Crystal; Symmetry; Case; Theory; Result
Sn4Si4C5Ge3; Pm; -2.25% biaxial strain in the (100) plane, other dimensions held; r2SCAN; "N(E) within ~0.4 eV of EF 0.125 states/eV per atom; total energy per atom referenced to zero strain 15.50 meV atom⁻¹; mean in-plane normal stress in the tension-positive convention -6.856 GPa"
CoRu3Si8; No. 47; in the CoNi3Si8 lattice; PBEsol; N(E) within ~0.4 eV of EF 0.431 states/eV per atom